compound	symmetry	functional	atomic volume [Å^3/atom]
BaCaZn	P2₁/m	DFT-PBEsol	36.3